According to PBEsol on HSE06 geometries, a substitutional copper impurity at the silicon site (CuSi) in 3C-silicon carbide (No. 216) (3C polytype, -1 charge state, S = 1, approximately C_3v symmetry) has a net spin magnetization summed over all C sites of 1.33 electrons, a net spin magnetization summed over all Cu sites of 0.49 electrons and a net spin magnetization summed over all Si sites of 0.18 electrons.